- delafossite PtCoO2: HSE06 (remark: doubtful: it includes the strain energy of another functional's geometry) E_form -1.11 eV/atom
- YPt2Ga2 in P4/nmm: SevenNet-0 (machine-learned potential) E_form -0.96 eV/atom
- La2MgPb in Fm-3m: r2SCAN E_form -0.46 eV/atom
- Ti4In in Immm: PET-OMat-S (machine-learned potential) E_form -0.08 eV/atom
- wolframite-type MgMoO4 in P2/c: r2SCAN E_form -2.54 eV/atom; vs measured: MgMoO4 (C2/m): formation enthalpy = -341.2 kcal/mol (298 K, EMF)
- ZnCoPd6 in P-6m2, periodic 1/1 multilayer: PBEsol E_form -0.11 eV/atom
- Hf3Ti3Au2 in Pmmm, 1 + 1 superlattice: SCAN (remark: doubtful: it includes the strain energy of another functional's geometry) E_form -0.35 eV/atom
- TaWAs2 in Pmc21, periodic 1/1 multilayer: PBEsol E_form -0.29 eV/atom
- CdHgAs2P2 in C2, 1 + 1 superlattice: PET-OMAD-S (machine-learned potential) E_form 0.01 eV/atom
- TiNbMoRu4Ag in P4mm, periodic 2/2 multilayer: PET-MAD-S 1.6 (machine-learned potential) E_form -0.17 eV/atom
- ordered Al0.5Ga0.5Te in P4/nmm, periodic 4/4 multilayer: SevenNet-0 (machine-learned potential) E_form -0.21 eV/atom
- Ti6TaNb in Pmm2, 1 + 1 superlattice: r2SCAN E_form 0.06 eV/atom
- A15 V3Pt in Pm-3n: revTPSS (remark: doubtful: it includes the strain energy of another functional's geometry) E_form -0.43 eV/atom
- ordered Cs0.5Rb0.5BrCl2 in R-3m, periodic 2/2 multilayer: r2SCAN E_form -1.28 eV/atom
- Zr2Pd4ZnGa in P-3m1, periodic 1/1 multilayer: LDA (remark: doubtful: it includes the strain energy of another functional's geometry) E_form -0.74 eV/atom
- ordered Cr4In0.5Ga0.5 in P4/m, periodic 1/1 multilayer: r²SCAN+rVV10 (remark: not the ground state; doubtful: it includes the strain energy of another functional's geometry) E_form 0.33 eV/atom